Calculated properties

- Th2O(PO4)2 in Cmce, Th self-interstitial (Th_i): DFT-HSE06 (+4/+2) charge transition level above the VBM 3.27 eV, (+4/+2) charge transition level below the CBM 3.68 eV, (+2/+1) charge transition level above the VBM 5.36 eV, (+2/+1) charge transition level below the CBM 1.59 eV
- ScVPt2Sn2 in Pmn21, (010) surface, ending in VPtSn over Pt: DFT-r2SCAN surface relaxation Δz of the outer Sn atoms (relative to the slab center, outward positive) 0.14 Å, surface relaxation Δz of the outer V atoms (relative to the slab center, outward positive) -0.19 Å, surface relaxation Δz of the outer Pt atoms (relative to the slab center, outward positive) -0.14 Å
- Bi14Mo5O36 in C2, O self-interstitial (O_i): DFT-HSE06 (remark: further charges may be stable) (0/-2) charge transition level above the VBM 1.22 eV, (0/-2) charge transition level below the CBM 2.41 eV
- MnGe(BO3)2(0001) slab in R-3, terminated by half a plane of Mn, with BO3 beneath: r²SCAN+U surface energy 1.13 J/m2
- NbRh2(001) slab in Cmmm, terminated by half a plane of Nb2Rh, with 3 Rh beneath: DFT-r2SCAN tensile surface stress τ averaged over in-plane directions 0.9 N/m
- β-Ga2O3, Co incorporated on the Ga sublattice (Co_Ga), Wyckoff site 4i, x = 0.34, y = 0, z = 0.19: r²SCAN with HSE06 band edges (+1/0) charge transition level above the VBM 1.41 eV, donor ionization energy (+1/0) 2.77 eV, acceptor ionization energy (0/-1) 3.20 eV, (0/-1) charge transition level below the CBM 0.98 eV
- W3O7(PO4) in P2_12_12_1: r²SCAN+U net magnetization 0.06 μB/atom
- LaAgW2O8 in C2/m, (010) surface, ending in La over 2 O and W: DFT-r2SCAN surface energy 0.83 J/m2
- β-Si3N4 in P63/m, P on Si's site next to Ti on Si's site: DFT-HSE06 (remark: some electrons of P_Si–Ti_Si(-4) may be the host's own; P_Si–Ti_Si(-4) may not be converged; some electrons of P_Si(-3) may be the host's own) association energy (energy released on pairing) for P_Si′′′ + Ti_Si′ -> (P_Si–Ti_Si)′′′′ -0.92 eV
- Sr6SnO8 in Fm-3m, F incorporated on the O sublattice (F_O), crystallographic site 24e at (0.21, 0, 0), synthesis conditions most favoring the defect: r²SCAN with HSE06 band edges defect formation enthalpy with the Fermi energy at midgap -0.46 eV
- InS in Pnnm, Cl incorporated on the S sublattice (Cl_S), defect formation energy minimized over growth conditions: r²SCAN with HSE06 band edges defect formation enthalpy with the Fermi energy at midgap 0.10 eV
- Ca6MgAl in I4/mmm, (001) surface, ending in 2 Ca over MgAl and, on the other side, ending in 2 Ca over 2 Ca and MgAl: DFT-r2SCAN average surface energy 0.49 J/m2, directionally averaged mean tensile surface stress f 0.3 N/m
- polar orthorhombic HfO2, B_i diffusion, 3+ charge state: DFT-r2SCAN (remark: this method missed its lab check) E_mig for diffusion along [0 0 1] 0.71 eV
- La3Ga4Al2(001) slab in C2/m, Ga-terminated, with La beneath: DFT-r2SCAN surface relaxation Δz of the outer Ga atoms (relative to the slab center, outward positive) -0.27 Å
- wurtz-stannite Cu2CdSiSe4, F incorporated on the Se sublattice (F_Se), at (0.23, 0.16, 0.64) on the 4b Wyckoff position: r²SCAN with HSE06 band edges (remark: further charges may be stable) (+1/-1) charge transition level above the VBM 1.54 eV, (+1/-1) charge transition level below the CBM 0.03 eV
- MgPd5P in P4/mmm, Mg vacancy hopping, path: the easiest: r²SCAN on a learned potential's paths activation energy for migration 2.73 eV